Simulation summary

r²SCAN+rVV10 run on rhombohedral SnGeO3 [R-3, rhombohedral] finished: electron Fröhlich coupling constant α = 1.84, large electron polaron binding energy = 130.7 meV, Fröhlich coupling constant for holes = 1.27, Eb of the large hole polaron = 90.3 meV, static dielectric constant used in the polaron calculation = 9.8, mean LO-phonon energy ELO = 70 meV
r2SCAN run on tetragonal LiAgSe [P4/nmm, tetragonal] finished: electron Fröhlich coupling constant α = 1.12, large electron polaron binding energy = 22.6 meV, Fröhlich coupling constant for holes = 1.95, Eb of the large hole polaron = 39.6 meV, mean LO-phonon energy ELO = 20 meV, high-frequency dielectric constant ε∞ used in the polaron model = 6.37
r2SCAN run on kyawthuite (bismuth antimonate) finished: electron Fröhlich coupling constant α = 2.38, large electron polaron binding energy = 144.2 meV, mean LO-phonon energy ELO = 58 meV, high-frequency dielectric constant ε∞ used in the polaron model = 4.95, static dielectric constant used in the polaron calculation = 19.8
r2SCAN run on orthorhombic Ge4Ir2S5 [Cmc2_1, orthorhombic] finished: electron Fröhlich coupling constant α = 0.46, large electron polaron binding energy = 16.3 meV, mean LO-phonon energy ELO = 35 meV, high-frequency dielectric constant ε∞ used in the polaron model = 11.07, static dielectric constant used in the polaron calculation = 15.6